Calculated properties

## Pca2₁ Hf0.5Zr0.5O2 with 6.25% Gd on cation sites, compensated by vacancies on 1.56% of O sites, epitaxially strained to the (111) plane of the polar phase at -1% biaxial strain, in its own lowest-energy orientation, single Hf15Zr15Gd2O63 SQS
r2SCAN+rVV10 results
mean Bader charge of Gd: 2.19 e
mean Bader charge of Hf: 2.73 e
mean Bader charge of Zr: 2.68 e
mean Bader charge of O: -1.36 e

## tetragonal (P42/nmc) HfO2 with Gd on 6.25% of the cation sites, Ti on 3.12% of the cation sites and compensating vacancies on 1.56% of the O sites, stress-free, one quasi-random Hf29Gd2TiO63 cell
r2SCAN+rVV10 results
mean Bader charge of Gd: 2.22 e
mean Bader charge of Hf: 2.73 e
mean Bader charge of Ti: 2.32 e
mean Bader charge of O: -1.37 e

## ZrO2:(Gd,F) in the polar Pca2₁ phase, 6.25% cation-site Gd and 3.12% anion-site F, 0 GPa, Zr30Gd2O62F2 quasirandom supercell, single configuration
r2SCAN+rVV10 results
mean Bader charge of Gd: 2.22 e
mean Bader charge of Zr: 2.69 e
mean Bader charge of O: -1.35 e
mean Bader charge of F: -0.82 e

## antipolar Pbca phase of ZrO2 with Gd substituted on 6.25% of the cation sites and 1.56% of the O sites vacant for charge compensation, epitaxially strained to the (001) plane of the polar phase at 0% biaxial strain, in its own lowest-energy orientation, single Zr30Gd2O63 SQS
r2SCAN+rVV10 results
mean Bader charge of Gd: 2.19 e
mean Bader charge of Zr: 2.69 e
mean Bader charge of O: -1.35 e

## antipolar orthorhombic (Pbca) ZrO2 with Gd on 6.25% of the cation sites and Nb on 6.25% of the cation sites, stress-free, one quasi-random Zr28Gd2Nb2O64 cell
r2SCAN+rVV10 results
mean Bader charge of Gd: 2.21 e
mean Bader charge of Zr: 2.69 e
mean Bader charge of Nb: 2.88 e
mean Bader charge of O: -1.33 e

## polar orthorhombic (Pca21) HfO2 with Gd on 6.25% of the cation sites and compensating vacancies on 1.56% of the O sites, (001) film at 0% biaxial strain, one quasi-random Hf30Gd2O63 cell
r2SCAN+rVV10 results
mean Bader charge of Gd: 2.20 e
mean Bader charge of Hf: 2.73 e
mean Bader charge of O: -1.37 e

## antipolar orthorhombic (Pbca) HfO2 co-doped with 12.5 cat.% Gd and 12.5 cat.% Nb, 0 GPa, Hf24Gd4Nb4O64 quasirandom supercell, single configuration
r2SCAN+rVV10 results
mean Bader charge of Gd: 2.20 e
mean Bader charge of Hf: 2.73 e
mean Bader charge of Nb: 2.87 e
mean Bader charge of O: -1.34 e

## P21/c HfO2 with 12.5% of the cations replaced by Gd, charge-balanced by O vacancies at 3.12% site concentration, epitaxially strained to the (001) plane of the polar phase at -2% biaxial strain, in its own lowest-energy orientation, single Hf28Gd4O62 SQS
r2SCAN+rVV10 results
mean Bader charge of Gd: 2.19 e
mean Bader charge of Hf: 2.70 e
mean Bader charge of O: -1.36 e

## P21/c HfO2 co-doped with 6.25% Gd and 3.12% Ce on the cation sublattice, charge-compensated by vacancies on 1.56% of O sites, 0 GPa, Hf29Gd2CeO63 quasirandom supercell, single configuration
r2SCAN+rVV10 results
mean Bader charge of Gd: 2.20 e
mean Bader charge of Hf: 2.72 e
mean Bader charge of Ce: 2.38 e
mean Bader charge of O: -1.36 e

## tetragonal (P42/nmc) ZrO2 with Gd on 6.25% of the cation sites, Si on 3.12% of the cation sites and compensating vacancies on 1.56% of the O sites, stress-free, one quasi-random Zr29Gd2SiO63 cell
r2SCAN+rVV10 results
mean Bader charge of Gd: 2.23 e
mean Bader charge of Zr: 2.69 e
mean Bader charge of Si: 3.31 e
mean Bader charge of O: -1.36 e